Calculated properties

crystal; system; theory; remark; result
one C atom replacing Si in the vicinity of the SiO2/4H-SiC(11-20) interface; on the 4H-SiC side, 2.3 Å from interface 1, site with 4 C nearest neighbors; DFT-r2SCAN; "one site in one model; the same calculation in HSE06 missed its lab check"; U_eff (q = 0) 3.80 eV
an In vacancy near the interface of Al2O3 on As-terminated In0.5Ga0.5As(001); 8.4 Å into the In0.5Ga0.5As from interface 2, the lower As-terminated (001) face of In0.5Ga0.5As against Al2O3, at a site bonded to 4 As; TASK; "one site in one model; a broken-symmetry spin state; the same calculation in HSE06 missed its lab check"; U_eff (q = -2) 0.29 eV